- CrPt7 in Fm-3m, Fe substituting for Pt (next to 12 Pt), 14.3% Fe: DFT-HSE06 density of states N(E) averaged over approximately E_F ± 0.4 eV 0.528 states/eV per atom, spin polarization near E_F 27.67 %, net spin magnetization integrated over the cell 9.704 Bohr magnetons, maximum atom-resolved spin moment 3.818 Bohr magnetons
- 1T-ZrTe2, platinum on the zirconium site, 1 of 9 replaced: DFT (LDA) (remark: doubtful) density of states N(E) averaged over approximately E_F ± 0.4 eV 0.350 states/eV per atom
- Ti5Nb3C4 in Cm, neutral C vacancy (site 3 of 3), 24-atom cell: HSEsol density of states N(E) averaged over approximately E_F ± 0.4 eV 0.468 states/eV per atom
- NbMo7 in R-3m, No. 166, tantalum on the niobium site, 1 of 4 replaced: v2-sregTM density of states N(E) averaged over approximately E_F ± 0.4 eV 0.550 states/eV per atom
- La2Pd4InAl3 in C222, No. 21, neutral aluminum-on-lanthanum antisite defect, 30-atom supercell: r2SCAN+SOC density of states N(E) averaged over approximately E_F ± 0.4 eV 0.567 states/eV per atom
- rock-salt TaC: HISS density of states N(E) averaged over approximately E_F ± 0.4 eV 0.231 states/eV per atom
- PdCu19 in P4/mmm, No. 123, lithium on the copper site (site 3 of 8), with 5.26% lithium: DFT (LDA) density of states N(E) averaged over approximately E_F ± 0.4 eV 0.311 states/eV per atom
- La2Zn3MnGe4 in P-4m2, No. 115, neutral hydrogen in an interstitial position, 30-atom supercell: DFT-r2SCAN density of states N(E) averaged over approximately E_F ± 0.4 eV 0.323 states/eV per atom, spin polarization near E_F -32.91 %, net spin magnetization integrated over the cell 10.84 Bohr magnetons, maximum atom-resolved spin moment 3.811 Bohr magnetons
- YbIn in Pm-3m, No. 221: HSE03 density of states N(E) averaged over approximately E_F ± 0.4 eV 0.432 states/eV per atom
- InAl5 in P4/mmm, Ge substituting for Al (site 1 of 3), 1 in 20: MS-PBEl density of states N(E) averaged over approximately E_F ± 0.4 eV 0.416 states/eV per atom
- LaPdP in P63/mmc: WC (remark: doubtful) density of states N(E) averaged over approximately E_F ± 0.4 eV 0.390 states/eV per atom
- Sr3LaPd4As4 in C2/m: vdW-DF (remark: doubtful) density of states N(E) averaged over approximately E_F ± 0.4 eV 0.485 states/eV per atom
- Hf2GaC in P63/mmc, No. 194: DFT-r2SCAN density of states N(E) averaged over approximately E_F ± 0.4 eV 0.283 states/eV per atom
- TaZn2Al5 in C2/m, No. 12, vanadium on the tantalum site, 1 of 4 replaced: DFT-r2SCAN density of states N(E) averaged over approximately E_F ± 0.4 eV 0.365 states/eV per atom
- FePt2Ga in I4/mmm, No. 139, neutral gallium-on-platinum antisite defect, 32-atom supercell: DFT-PBEsol density of states N(E) averaged over approximately E_F ± 0.4 eV 0.821 states/eV per atom, spin polarization near E_F -66.46 %, net spin magnetization integrated over the cell 25.01 Bohr magnetons, maximum atom-resolved spin moment 2.906 Bohr magnetons
- MnN in I4/mmm, No. 139: DFT-PBEsol density of states N(E) averaged over approximately E_F ± 0.4 eV 0.542 states/eV per atom, maximum atom-resolved spin moment 2.764 Bohr magnetons [expt.: MnN (θ, tetragonally distorted rocksalt, I4/mmm): ordered moment 3.3 μB (for Mn, 298 K, neutron powder diffraction)]
- LiSr2RuO6 in Fm-3m, No. 225: DFT-PBEsol density of states N(E) averaged over approximately E_F ± 0.4 eV 0.470 states/eV per atom
- TiCu5 in F-43m, No. 216, neutral titanium-on-copper antisite defect (16-fold site), 24-atom supercell: DFT-r2SCAN density of states N(E) averaged over approximately E_F ± 0.4 eV 0.833 states/eV per atom
- USb2 in P4/nmm, No. 129, tin on the antimony site (8-fold site), 1 of 16 replaced: DFT-PBEsol density of states N(E) averaged over approximately E_F ± 0.4 eV 2.172 states/eV per atom, net spin magnetization integrated over the cell 0.000 Bohr magnetons, maximum atom-resolved spin moment 1.767 Bohr magnetons
- Ga2AlN2P in P63mc, No. 186, mercury on the gallium site (3-fold site), with 25% mercury: DFT (LDA) density of states N(E) averaged over approximately E_F ± 0.4 eV 0.177 states/eV per atom
- YInIr2O7 in Imma: DFT-PBEsol density of states N(E) averaged over approximately E_F ± 0.4 eV 0.450 states/eV per atom, G_Hill 94.63 GPa, Young's modulus E in the Hill approximation 247.1 GPa, maximum zone-centre vibrational frequency of the computational cell 737.5 cm^-1, Y2Ir2O7–In2Ir2O7 mixing energy (Fd-3m endmembers as reference) -4.349 meV/atom, Poisson's ratio (Voigt–Reuss–Hill average) 0.305
- Mo3Co2PtAl2 in Pm, No. 6, neutral aluminum-on-platinum antisite defect, 32-atom supercell: DFT (LDA) density of states N(E) averaged over approximately E_F ± 0.4 eV 0.945 states/eV per atom, net spin magnetization integrated over the cell 0.010 Bohr magnetons, maximum atom-resolved spin moment 0.005 Bohr magnetons
- Mo2CrIr5 in Amm2, No. 38, neutral iridium-site vacancy (site 3 of 3), 32-atom supercell: DFT-r2SCAN density of states N(E) averaged over approximately E_F ± 0.4 eV 0.724 states/eV per atom
- Y5Sc4In4 in P-1, No. 2: r2SCAN+SOC density of states N(E) averaged over approximately E_F ± 0.4 eV 0.983 states/eV per atom